PW91 run on NiAs-type nickel monotelluride (space group P6_3/mmc, no. 194) (remark: doubtful) finished: ⟨vF⟩ = 4.826 10⁵ m/s
GGA-PBEsol run on NbVCN (space group P3m1, no. 156) finished: intrinsic resistivity at 300 K = 22 micro-ohm cm
PBE0@PBE run on zinc germanium dinitride (ZnGeN2) (space group R-3m, no. 166) finished: calculated lowest direct bandgap = 2.940 eV [experiment: ZnGeN2 (Pna21): band gap = 3.4 eV (vapor-liquid-solid grown, photoluminescence)]
GGA-PBEsol run on D022 tantalum trialuminide finished: ⟨vF⟩ = 3.540 10⁵ m/s
GGA-PBEsol run on calcia (CaO) finished: bulk modulus B0 = 116 GPa [experiment: bulk modulus = 113 GPa]
PET-OMat-S (machine-learned potential) run on CdMg2N2 (space group P-3m1) finished: formation enthalpy = -0.3 eV/atom
GGA-PBEsol run on B1 yttrium monoantimonide (remark: without LO-TO splitting) finished: ω_max(Γ) = 169 cm-1
PET-MAD-S 1.6 (machine-learned potential) run on Bi2YO4Cl (space group P4/mmm, no. 123) finished: average κL at room temperature = 6.335 W/m·K, basal-plane (⊥ c) lattice thermal conductivity at room temperature = 8.994 W/m·K, lattice thermal conductivity κL along c at room temperature = 1.018 W/m·K, average lattice thermal conductivity of the isotopically pure crystal at room temperature = 6.359 W/m·K
LDA run on hexagonal zinc(II) sulfide, under uniaxial strain of +2.4% in the [0001] direction finished: calculated VBM–CBM gap = 2.3 eV [experiment: unstrained ZnS (2H, P63mc): band gap = 3.91 eV (2 K, gap at Gamma)]
MACE-MPA-0 (machine-learned potential) run on Ti-Ta-Ru compound TiTaRu2 (space group P4/mmm, no. 123) (remark: without LO-TO splitting) finished: ω_max(Γ) = 269 cm-1
r²SCAN run on Ca3NSb (space group Pm-3m, no. 221), -3% (111) biaxial strain finished: directional harmonic mean hole mass ⟨1/mh*⟩⁻¹ = 0.196 m_e, energy difference ΔE with respect to the unstrained lattice = 20.12 meV per atom, mean in-plane stress (negative in compression) = -5.005 GPa
GGA-PBEsol run on lithium copper silicide (LiCu2Si) (space group Fm-3m, no. 225) (remark: without LO-TO splitting) finished: ω_max(Γ) = 447 cm-1
WC run on zinc-blende InP (space group F-43m), -0.75% biaxial strain in the (111) plane finished: energy difference ΔE with respect to the unstrained lattice = 1.274 meV per atom, mean in-plane stress (negative in compression) = -1.062 GPa
GGA-PBEsol run on ordered Ta0.5Nb0.5N (space group P-6m2, no. 187) finished: elastic modulus C33 = 833.3 GPa, elastic modulus C44 = 244.8 GPa, ν (Hill average) = 0.218, longitudinal sound speed in the polycrystalline material = 7.569 km s⁻¹, transverse sound velocity vt of the polycrystalline aggregate = 4.544 km s⁻¹, elastic-constant Debye temperature TD = 680.3 K
PBE+D3(BJ) run on gallium(III) antimonide (GaSb), at 4 GPa finished: mean atomic volume = 27 A^3/atom
GGA-PBEsol run on Ti-W compound TiW3 (space group Cmmm, no. 65) finished: mean atomic volume = 16 A^3/atom